Calculated properties

1. RhPd₄Ni₄, (100)-oriented slab, about 8 Å thick (on the ordered crystal's own axes), with Co for the outermost Ni: PBEsol work function φ 4.61 eV
2. Mo₃InS₃ (0001) (P6₃/m), 4.4 Å film: SCAN+rVV10 work function φ 4.61 eV
3. Zr₂Ir (101) (I4/mcm), 6.4 Å film: r²SCAN work function φ 3.83 eV
4. YGa₃Al₂ (101̄0) (P3̄m1), 15.7 Å film: r²SCAN work function φ 4.19 eV